[LAK] TaSiC2 (P3m1) (remark: doubtful: it includes the strain energy of another functional's geometry): E_form = -0.02 eV atom⁻¹
[PBE+U] Eu2NiGa10 (I4/mmm): magnetization M = 0.00 μB per atom
[HSE06] Sc3C2Br (P-3m1): calculated direct gap Eg,dir = 1.378 eV
[PBE+D3(BJ)] Cu3PSb (P3m1), at 2 GPa: density of electronic states g(E) within roughly 0.2 eV on either side of the Fermi level = 0.527 states/eV per atom